Calculated properties

Q: What does GGA-PBE give for MgLiSn (F-43m) (uniaxial [111] strain of +2%)?
A: The N(E) within ~0.2 eV of EF is 0.433 states/eV per atom and the average vF is 8.279 10⁵ m/s.

Q: What does GGA-PBE give for TiZr2SiO8 (Cmm2)?
A: The hole conductivity effective mass (directional harmonic mean) is 2.467 m0.

Q: What does GGA-PBEsol give for gray antimony (Sb)?
A: The highest Γ-point phonon frequency of the simulation cell is 140.9 cm⁻¹.

Q: What does GGA-PBE give for MoPAs (Cm) (+2.4% [100] uniaxial strain, lateral dimensions fixed)?
A: The N(E) within ~0.2 eV of EF is 0.345 states/eV per atom, the strain energy Es is 8.859 meV per atom and the applied uniaxial stress (σ > 0 for tension) is 6.975 GPa.

Q: What does PBE+D3 give for Hg (P6/mmm) (remark: doubtful)?
A: The N(E) within ~0.2 eV of EF is 0.155 states/eV per atom.

Task: estimate the GGA-PBE result for FeSb (P63/mmc) (FM spin arrangement).
Answer: mean atomic volume 17.5 A^3/atom

Task: estimate the r²SCAN result for Mn2Fe3Pd7 (Fmmm) (on the lattice of Mn2Fe3Ni7) (remark: doubtful: it relaxed to a cell whose proportions differ from the given one's by over 8%).
Answer: N(E) within ~0.4 eV of EF 0.546 states/eV per atom, spin polarization P close to the Fermi level -50.92 % and maximum atom-resolved spin moment 3.572 Bohr magnetons

Q: What does RPBE give for BaAl4 (I4/mmm) (+1.5% equibiaxial strain in (001))?
A: The N(E) within ~0.2 eV of EF is 0.280 states/eV per atom, the strain energy Es is 3.130 meV per atom and the avg. in-plane stress (+ = tension) is 1.307 GPa.

Task: estimate the GGA-PBE result for AuGaO2 (P63/mmc) (at the lattice parameters of AgGaO2).
Answer: G_VRH 55.36 GPa, VRH-averaged elastic modulus E 148.1 GPa, elastic stiffness constant C11 229.2 GPa, elastic stiffness constant C12 92.79 GPa, elastic stiffness constant C13 92.84 GPa and elastic stiffness constant C33 391.9 GPa

Task: estimate the r²SCAN result for ZnTeO4 (F-43m) (remark: doubtful).
Answer: hole conductivity effective mass (directional harmonic mean) 1.953 m0

Q: What does r²SCAN give for Si4C3Ge (Amm2) (-2% uniaxial strain along [001])?
A: The mean atomic volume is 12.5 A^3/atom.

Task: estimate the PBE+D3(BJ) result for B1 LiBr (pressurized to 1.5 GPa).
Answer: conduction-band effective mass 0.35 m0